0.25 ML O(hcp)/Ru(0001)-(2×2), O atom (bonded to 2 H, and to Ru of the surface) of intact adsorbed H2O, at a coverage of 0.99/nm² by r2SCAN ΔSCF on r2SCAN+rVV10 geometries -> core-level O 1s binding energy (from the Fermi level, calibrated to one measured line) 533.67 eV
amorphous In-Zn oxide (In:Zn = 1:5), Zn atom (bonded to 3 O; to 4 O without the defect; 1.66 Å from the defect) at an O vacancy (charge 0; the missing O was bonded to 1 In and 3 Zn; nearest metals Zn at 1.7 Å, Zn at 1.8 Å, Zn at 2.1 Å, In at 2.2 Å and Zn at 2.9 Å) by HSE06 on r2SCAN geometries (remark: such values missed their lab check; a learned potential made the glass; it may ionize in a larger cell) -> quadrupole coupling C_Q of ⁶⁷Zn -9.4 MHz